Relaxed structures from a DFT study of Fe on Si's site at the 90° Shockley partial in Si (Fd-3m)

They can include metastable forms and reference structures, such as a clean host or a free molecule. Learned potentials proposed many of the starting structures, and made any amorphous part.

The defect in the dipole's cell (FeSi575, charge -1, net moment 3 μB), relaxed in r2SCAN:
576
Lattice="18.8433 -18.9121 -0.0004 21.0148 18.9121 -0.0003 0 0 15.3992" pbc="T T T"
Si 16.442 -12.998 0.042
Si 23.079 -12.994 0.043
Si 18.659 -12.209 0.036
Si 25.253 -12.161 0.036
Si 11.928 -9.851 0.03
Si 7.474 -6.653 0.05
Si 9.706 -5.785 0.045
Si 30.71 5.797 0.047
Si 32.943 6.661 0.045
Si 26.256 9.058 0
Si 28.495 9.861 0.032
Si 15.149 12.19 0.009
Si 21.748 12.212 0.033
Si 17.326 13.012 0.028
Si 23.964 12.999 0.045
Si 21 -16.153 0.097
Si 16.53 -15.361 0.081
Si 9.696 -3.369 0.066
Si 31.77 -2.853 0.096
Si 5.061 -2.747 0.105
Si 37.861 -0.397 0.144
Si 35.328 2.747 0.085
Si 8.648 2.897 0.127
Si 30.717 3.384 0.066
Si 4.334 3.566 0.099
Si 17.214 15.367 0.072
Si 23.863 15.359 0.086
Si 19.395 16.165 0.082
Si 2.47 0.401 0.185
Si 35.558 0.377 0.163
Si 4.73 -0.392 0.257
Si 31.292 -0.577 0.526
Si 9.091 0.618 0.531
Si 11.364 0.628 1.422
Si 29.054 -0.623 1.493
Si 15.754 -0.395 1.691
Si 24.66 0.407 1.736
Si 26.367 -5.932 1.849
Si 26.429 -3.596 1.819
Si 13.152 -3.472 1.822
Si 19.903 -3.543 1.831
Si 28.639 -2.908 1.801
Si 15.455 -2.741 1.819
Si 22.139 -2.738 1.826
Si 22.408 -0.387 1.775
Si 18.02 0.393 1.755
Si 18.293 2.742 1.814
Si 24.971 2.753 1.836
Si 11.777 2.91 1.782
Si 20.53 3.547 1.829
Si 13.993 3.596 1.801
Si 14.054 5.935 1.84
Si 15.292 -9.84 1.927
Si 21.943 -9.849 1.917
Si 28.521 -9.8 1.866
Si 17.524 -9.056 1.916
Si 24.139 -9.043 1.908
Si 30.738 -6.79 1.864
Si 17.56 -6.693 1.875
Si 24.162 -6.7 1.87
Si 13.086 -5.853 1.877
Si 19.793 -5.902 1.869
Si 27.268 3.496 1.85
Si 20.634 5.907 1.865
Si 27.335 5.873 1.893
Si 16.259 6.708 1.86
Si 22.868 6.698 1.878
Si 9.685 6.797 1.86
Si 16.276 9.054 1.894
Si 22.898 9.062 1.915
Si 11.904 9.807 1.866
Si 25.13 9.848 1.929
Si 18.473 9.857 1.909
Si 18.43 12.213 1.946
Si 17.677 -16.146 2.011
Si 19.878 -15.355 2.011
Si 13.086 -13.019 1.975
Si 19.778 -12.998 1.967
Si 15.312 -12.211 1.963
Si 21.976 -12.203 1.961
Si 10.814 -9.024 1.957
Si 10.828 -6.619 1.958
Si 32.912 -5.97 1.951
Si 6.316 -5.884 1.979
Si 32.845 -3.636 2.007
Si 6.242 -3.512 2.016
Si 34.976 -2.754 2.02
Si 8.464 -2.648 2.027
Si 31.949 2.661 2.026
Si 5.435 2.768 2.034
Si 34.171 3.521 2.008
Si 7.565 3.659 2.039
Si 7.507 5.991 1.967
Si 29.595 6.634 1.962
Si 29.608 9.038 1.96
Si 25.104 12.22 1.964
Si 20.629 13.006 1.96
Si 20.519 15.364 2.001
Si 22.718 16.153 2.014
Si 1.375 -0.401 2.088
Si 38.964 0.401 2.067
Si 34.594 -0.408 2.177
Si 5.803 0.422 2.203
Si 8.084 -0.31 2.389
Si 32.317 0.324 2.386
Si 12.381 -0.303 3.418
Si 28.05 0.311 3.476
Si 25.758 -0.397 3.624
Si 14.679 0.405 3.593
Si 29.649 -3.747 3.746
Si 25.427 -2.742 3.735
Si 12.028 -2.645 3.739
Si 19.088 -0.4 3.695
Si 21.342 0.408 3.706
Si 15.002 2.75 3.719
Si 17.226 3.538 3.743
Si 10.773 3.757 3.734
Si 18.637 -9.843 3.846
Si 25.225 -9.827 3.838
Si 20.852 -9.05 3.838
Si 27.422 -9.051 3.793
Si 14.168 -9.048 3.848
Si 14.199 -6.667 3.807
Si 20.886 -6.691 3.799
Si 27.426 -6.732 3.778
Si 29.645 -6.052 3.778
Si 16.454 -5.902 3.796
Si 23.1 -5.889 3.791
Si 16.556 -3.539 3.751
Si 23.206 -3.532 3.754
Si 18.818 -2.751 3.753
Si 28.4 2.658 3.759
Si 21.612 2.76 3.756
Si 23.873 3.55 3.766
Si 17.326 5.895 3.779
Si 23.972 5.913 3.803
Si 10.78 6.062 3.772
Si 12.999 6.738 3.771
Si 19.541 6.698 3.794
Si 26.225 6.683 3.82
Si 13.002 9.058 3.792
Si 19.569 9.058 3.83
Si 15.198 9.837 3.827
Si 21.785 9.85 3.844
Si 20.999 -16.153 3.943
Si 16.548 -15.35 3.933
Si 16.452 -12.99 3.893
Si 23.079 -12.994 3.892
Si 18.667 -12.203 3.887
Si 25.252 -12.161 3.885
Si 11.929 -9.848 3.881
Si 7.473 -6.65 3.9
Si 9.705 -5.785 3.895
Si 9.695 -3.369 3.916
Si 35.351 2.759 3.945
Si 30.73 3.383 3.92
Si 4.333 3.566 3.947
Si 30.716 5.799 3.898
Si 32.948 6.665 3.897
Si 26.253 9.063 3.854
Si 28.493 9.864 3.883
Si 15.165 12.172 3.869
Si 21.748 12.212 3.879
Si 17.339 13.003 3.882
Si 23.964 13 3.892
Si 17.237 15.356 3.932
Si 23.863 15.36 3.932
Si 19.413 16.162 3.939
Si 31.777 -2.883 3.958
Si 5.06 -2.747 3.951
Si 37.936 -0.392 4.022
Si 2.464 0.401 4.019
Si 8.646 2.896 3.977
Si 4.726 -0.392 4.096
Si 35.679 0.403 4.072
Si 31.334 -0.607 4.385
Si 9.089 0.618 4.382
Si 29.08 -0.615 5.324
Si 11.361 0.627 5.272
Si 15.755 -0.395 5.546
Si 22.433 -0.386 5.622
Si 18.02 0.395 5.616
Si 24.699 0.402 5.578
Si 11.777 2.909 5.633
Si 28.52 -9.799 5.715
Si 30.739 -6.787 5.712
Si 17.562 -6.691 5.726
Si 24.168 -6.694 5.72
Si 13.087 -5.852 5.728
Si 19.795 -5.9 5.719
Si 26.373 -5.924 5.699
Si 26.44 -3.586 5.666
Si 13.152 -3.471 5.673
Si 19.907 -3.54 5.682
Si 28.654 -2.899 5.651
Si 15.455 -2.74 5.671
Si 22.144 -2.735 5.676
Si 18.291 2.745 5.668
Si 24.983 2.75 5.683
Si 20.528 3.549 5.686
Si 27.283 3.484 5.693
Si 13.992 3.595 5.652
Si 14.053 5.934 5.692
Si 20.632 5.909 5.719
Si 27.342 5.865 5.738
Si 16.261 6.699 5.709
Si 22.866 6.7 5.733
Si 9.684 6.797 5.709
Si 16.282 9.042 5.745
Si 11.904 9.809 5.714
Si 13.09 -13.016 5.827
Si 19.784 -12.993 5.818
Si 15.317 -12.209 5.814
Si 21.982 -12.199 5.811
Si 15.295 -9.838 5.777
Si 21.947 -9.844 5.767
Si 17.526 -9.054 5.767
Si 10.815 -9.022 5.807
Si 24.143 -9.038 5.758
Si 10.828 -6.617 5.809
Si 32.919 -5.982 5.802
Si 6.314 -5.881 5.829
Si 7.505 5.99 5.817
Si 29.599 6.635 5.812
Si 29.609 9.039 5.808
Si 22.896 9.064 5.767
Si 18.478 9.852 5.76
Si 25.127 9.851 5.782
Si 18.44 12.206 5.8
Si 25.101 12.222 5.815
Si 20.637 13.002 5.811
Si 17.692 -16.141 5.865
Si 19.888 -15.349 5.863
Si 32.86 -3.651 5.867
Si 6.239 -3.51 5.866
Si 34.989 -2.759 5.869
Si 8.462 -2.647 5.876
Si 1.412 -0.399 5.946
Si 39.026 0.412 5.933
Si 31.961 2.655 5.878
Si 5.432 2.768 5.883
Si 34.179 3.523 5.862
Si 7.563 3.658 5.888
Si 20.532 15.358 5.855
Si 22.728 16.152 5.866
Si 34.629 -0.409 6.026
Si 5.792 0.42 6.052
Si 8.077 -0.31 6.238
Si 32.352 0.316 6.236
Si 12.377 -0.304 7.268
Si 28.094 0.315 7.338
Si 14.672 0.406 7.443
Si 19.109 -0.399 7.548
Si 25.795 -0.396 7.476
Si 27.423 -9.049 7.642
Si 20.89 -6.689 7.648
Si 27.431 -6.728 7.626
Si 29.649 -6.045 7.627
Si 16.457 -5.9 7.646
Si 23.105 -5.885 7.641
Si 29.664 -3.739 7.596
Si 16.56 -3.537 7.602
Si 23.215 -3.528 7.603
Si 18.824 -2.749 7.605
Si 25.438 -2.738 7.585
Si 12.026 -2.645 7.59
Si 21.376 0.404 7.563
Si 15 2.749 7.569
Si 28.416 2.663 7.608
Si 21.622 2.758 7.607
Si 17.223 3.54 7.596
Si 23.885 3.541 7.618
Si 10.772 3.757 7.583
Si 17.324 5.897 7.634
Si 10.778 6.062 7.622
Si 12.997 6.742 7.622
Si 19.54 6.699 7.647
Si 12.999 9.064 7.644
Si 16.457 -12.987 7.744
Si 23.08 -12.993 7.743
Si 18.671 -12.201 7.737
Si 25.253 -12.159 7.736
Si 11.931 -9.846 7.73
Si 18.64 -9.84 7.696
Si 25.227 -9.825 7.688
Si 14.17 -9.045 7.698
Si 20.855 -9.047 7.688
Si 14.201 -6.665 7.657
Si 7.472 -6.649 7.748
Si 9.704 -5.784 7.745
Si 30.722 5.798 7.745
Si 23.977 5.907 7.653
Si 26.23 6.676 7.668
Si 32.952 6.667 7.749
Si 19.569 9.058 7.684
Si 26.255 9.059 7.702
Si 15.201 9.826 7.673
Si 21.784 9.852 7.697
Si 28.493 9.866 7.73
Si 15.173 12.155 7.715
Si 21.749 12.213 7.735
Si 17.342 12.998 7.729
Si 23.964 13.001 7.746
Si 21 -16.152 7.798
Si 16.554 -15.347 7.783
Si 9.694 -3.368 7.765
Si 31.799 -2.889 7.809
Si 5.061 -2.746 7.805
Si 35.362 2.759 7.795
Si 8.645 2.897 7.826
Si 30.745 3.385 7.774
Si 4.334 3.567 7.799
Si 17.244 15.35 7.783
Si 23.864 15.361 7.788
Si 19.419 16.16 7.786
Si 37.963 -0.392 7.86
Si 2.47 0.402 7.888
Si 35.722 0.406 7.91
Si 4.729 -0.391 7.958
Si 9.085 0.618 8.23
Si 31.415 -0.606 8.256
Si 11.358 0.627 9.121
Si 29.163 -0.625 9.175
Si 15.753 -0.395 9.392
Si 26.376 -5.924 9.547
Si 26.451 -3.587 9.511
Si 13.152 -3.471 9.523
Si 19.916 -3.538 9.533
Si 28.663 -2.895 9.502
Si 15.454 -2.74 9.519
Si 22.157 -2.734 9.529
Si 22.474 -0.388 9.485
Si 18.018 0.395 9.458
Si 24.764 0.391 9.454
Si 18.292 2.745 9.517
Si 24.999 2.745 9.537
Si 11.775 2.909 9.482
Si 20.53 3.549 9.532
Si 27.295 3.48 9.546
Si 13.99 3.596 9.501
Si 14.052 5.935 9.541
Si 15.298 -9.834 9.627
Si 21.947 -9.845 9.618
Si 28.519 -9.798 9.566
Si 17.529 -9.051 9.616
Si 24.143 -9.038 9.608
Si 30.734 -6.776 9.57
Si 17.566 -6.688 9.576
Si 24.171 -6.694 9.569
Si 32.926 -6.002 9.642
Si 13.087 -5.851 9.577
Si 19.8 -5.897 9.569
Si 20.633 5.909 9.568
Si 27.347 5.863 9.587
Si 16.258 6.705 9.564
Si 22.867 6.699 9.58
Si 9.684 6.798 9.559
Si 16.278 9.049 9.602
Si 22.898 9.063 9.617
Si 11.9 9.818 9.567
Si 25.129 9.849 9.63
Si 18.475 9.854 9.613
Si 17.685 -16.145 9.72
Si 19.883 -15.352 9.716
Si 13.097 -13.016 9.676
Si 19.782 -12.996 9.669
Si 15.319 -12.205 9.663
Si 21.98 -12.2 9.662
Si 10.815 -9.02 9.656
Si 10.828 -6.616 9.657
Si 6.315 -5.883 9.68
Si 32.858 -3.685 9.714
Si 6.24 -3.511 9.718
Si 34.98 -2.763 9.705
Si 8.463 -2.647 9.727
Si 31.982 2.63 9.714
Si 5.434 2.768 9.735
Si 34.18 3.525 9.707
Si 7.564 3.659 9.739
Si 7.506 5.991 9.667
Si 29.6 6.643 9.653
Si 29.609 9.043 9.653
Si 18.435 12.209 9.655
Si 25.103 12.22 9.665
Si 20.632 13.004 9.665
Si 20.525 15.361 9.71
Si 22.723 16.153 9.72
Si 1.395 -0.399 9.808
Si 34.659 -0.405 9.836
Si 38.996 0.405 9.803
Si 5.798 0.421 9.907
Si 8.081 -0.31 10.091
Si 32.42 0.296 10.139
Si 12.377 -0.303 11.117
Si 28.256 0.302 11.229
Si 25.895 -0.421 11.348
Si 14.674 0.406 11.291
Si 16.559 -3.537 11.45
Si 25.459 -2.751 11.441
Si 12.027 -2.645 11.439
Si 19.099 -0.399 11.388
Si 21.36 0.406 11.394
Si 15 2.75 11.418
Si 17.224 3.54 11.444
Si 10.772 3.758 11.434
Si 18.637 -9.844 11.546
Si 25.228 -9.824 11.538
Si 14.171 -9.044 11.547
Si 20.853 -9.05 11.538
Si 27.423 -9.043 11.492
Si 14.202 -6.664 11.507
Si 20.892 -6.69 11.498
Si 27.434 -6.721 11.476
Si 29.643 -6.011 11.48
Si 16.457 -5.9 11.495
Si 23.108 -5.887 11.491
Si 29.692 -3.694 11.453
Si 23.226 -3.529 11.454
Si 18.822 -2.75 11.45
Si 28.444 2.665 11.457
Si 21.621 2.758 11.453
Si 23.884 3.544 11.46
Si 17.325 5.897 11.484
Si 23.977 5.909 11.5
Si 10.778 6.063 11.472
Si 12.997 6.742 11.47
Si 19.54 6.7 11.496
Si 26.231 6.677 11.514
Si 12.999 9.062 11.49
Si 19.569 9.059 11.534
Si 15.195 9.84 11.533
Si 21.784 9.851 11.546
Si 21 -16.153 11.649
Si 16.538 -15.357 11.636
Si 16.448 -12.995 11.594
Si 23.08 -12.993 11.593
Si 18.664 -12.205 11.588
Si 25.253 -12.158 11.586
Si 11.933 -9.843 11.579
Si 7.473 -6.652 11.599
Si 9.705 -5.785 11.595
Si 9.695 -3.369 11.616
Si 31.801 -2.759 11.566
Si 35.341 2.744 11.646
Si 30.753 3.412 11.592
Si 4.334 3.567 11.65
Si 30.725 5.815 11.582
Si 32.952 6.674 11.592
Si 26.256 9.059 11.551
Si 28.495 9.862 11.581
Si 15.159 12.174 11.579
Si 21.748 12.212 11.584
Si 17.332 13.006 11.583
Si 23.964 13 11.595
Si 17.224 15.358 11.63
Si 23.863 15.36 11.638
Si 19.403 16.162 11.641
Si 5.061 -2.747 11.656
Si 37.915 -0.395 11.738
Si 2.469 0.401 11.739
Si 8.646 2.896 11.677
Fe 30.998 -0.567 11.838
Si 4.729 -0.392 11.808
Si 35.644 0.382 11.788
Si 9.089 0.618 12.082
Si 11.361 0.628 12.972
Si 15.753 -0.395 13.24
Si 29.13 -0.586 13.253
Si 22.449 -0.389 13.305
Si 18.018 0.394 13.304
Si 24.725 0.394 13.252
Si 11.777 2.91 13.332
Si 28.519 -9.797 13.414
Si 30.73 -6.782 13.404
Si 17.561 -6.694 13.424
Si 24.168 -6.698 13.421
Si 13.087 -5.852 13.427
Si 19.795 -5.902 13.417
Si 26.373 -5.93 13.402
Si 26.453 -3.596 13.378
Si 13.152 -3.472 13.372
Si 19.91 -3.542 13.378
Si 28.661 -2.885 13.372
Si 15.454 -2.74 13.368
Si 22.149 -2.737 13.37
Si 18.292 2.744 13.365
Si 24.993 2.744 13.376
Si 20.529 3.549 13.379
Si 27.292 3.482 13.383
Si 13.992 3.596 13.351
Si 14.053 5.935 13.39
Si 20.634 5.909 13.416
Si 27.346 5.863 13.433
Si 16.259 6.705 13.413
Si 22.867 6.7 13.428
Si 9.684 6.799 13.408
Si 11.9 9.814 13.411
Si 13.073 -13.034 13.522
Si 19.78 -12.997 13.518
Si 15.302 -12.22 13.512
Si 21.978 -12.202 13.512
Si 15.289 -9.846 13.476
Si 21.945 -9.848 13.467
Si 17.522 -9.059 13.466
Si 10.815 -9.022 13.505
Si 24.141 -9.041 13.458
Si 10.828 -6.618 13.508
Si 6.316 -5.884 13.53
Si 32.892 -5.939 13.49
Si 32.807 -3.595 13.512
Si 7.506 5.991 13.516
Si 29.602 6.633 13.503
Si 16.277 9.049 13.451
Si 29.61 9.037 13.507
Si 22.898 9.064 13.466
Si 25.13 9.849 13.479
Si 18.473 9.857 13.462
Si 18.432 12.212 13.502
Si 25.103 12.22 13.514
Si 20.631 13.004 13.514
Si 17.682 -16.146 13.567
Si 19.881 -15.353 13.565
Si 6.241 -3.512 13.567
Si 34.951 -2.747 13.553
Si 8.464 -2.647 13.577
Si 38.994 0.405 13.648
Si 31.905 2.639 13.558
Si 5.434 2.768 13.585
Si 34.142 3.498 13.553
Si 7.564 3.659 13.589
Si 20.521 15.36 13.557
Si 22.72 16.152 13.569
Si 1.393 -0.401 13.657
Si 34.41 -0.43 13.655
Si 31.99 0.258 13.769
Si 5.799 0.421 13.756
Si 8.082 -0.31 13.94
Si 12.379 -0.304 14.967
Si 27.978 0.338 15.091
Si 14.675 0.405 15.14
Si 19.099 -0.401 15.234
Si 25.718 -0.404 15.197
Si 21.361 0.405 15.237
Si 27.422 -9.052 15.344
Si 20.884 -6.695 15.348
Si 27.428 -6.733 15.329
Si 29.647 -6.056 15.33
Si 16.455 -5.902 15.344
Si 23.098 -5.892 15.34
Si 29.655 -3.754 15.305
Si 16.558 -3.539 15.299
Si 23.203 -3.536 15.304
Si 18.822 -2.751 15.298
Si 25.424 -2.752 15.286
Si 12.027 -2.645 15.289
Si 15.001 2.749 15.267
Si 28.385 2.675 15.324
Si 21.619 2.758 15.3
Si 17.225 3.538 15.293
Si 23.882 3.544 15.305
Si 10.774 3.759 15.283
Si 17.325 5.896 15.332
Si 23.976 5.908 15.347
Si 10.779 6.064 15.321
Si 12.998 6.743 15.319
Si 19.54 6.699 15.344
Si 12.999 9.064 15.337
Si 18.633 -9.848 15.395
Si 25.225 -9.827 15.387
Si 20.849 -9.054 15.387
Si 14.167 -9.049 15.396
Si 14.199 -6.667 15.356
Si 26.23 6.677 15.362
Si 19.569 9.059 15.381
Si 15.191 9.851 15.374
Si 21.784 9.851 15.395
